At the r2SCAN+rVV10 level, cubic AlAs(110)/tetragonal Ba2CaWO6(101), coincidence cell 4 shows a work of separation of 1.05 J/m², a shortest distance across of 1.71 Å and an interface dipole of 3.39 eV.

According to r2SCAN+rVV10, tetragonal CoPt(001)/TiO2(112) (I41/amd) (remark: this method failed a lab check: work of separation) has a work of separation of 1.59 J/m².

At the r2SCAN+rVV10 level, cubic Li(110)/cubic Fe3Si(111), coincidence cell 2 shows a work of separation of 2.34 J/m², a shortest distance across of 2.47 Å and a contact potential of -1.60 eV.

At the r2SCAN+rVV10 level, monoclinic Ta2Se3(10-1)/tetragonal InGaP2(100) [zincblende (110)] (remark: this method failed a lab check: work of separation) shows a work of separation of 0.383 J/m².

At the r2SCAN+rVV10 level, tetragonal ZnGa2S4(100)/hexagonal AlN(11-20) shows a work of separation of 0.472 J/m², a shortest distance across of 2.41 Å and an interface dipole of -0.565 eV.

At the r2SCAN+rVV10 level, cubic ZnTe(110)/cubic BaSnO3(100) shows a work of separation of 0.720 J/m², a shortest distance across of 2.01 Å and an interface dipole of 0.978 eV.

According to r2SCAN+rVV10, cubic GaP(110)/rhombohedral RbNdO2(10-14) has a work of separation of 0.646 J/m², a shortest distance across of 1.85 Å and an interface dipole of 2.09 eV.

According to r2SCAN+rVV10, cubic CoSi2(111)/tetragonal Li2CN2(101) (remark: this method failed a lab check: work of separation) has a work of separation of 0.659 J/m².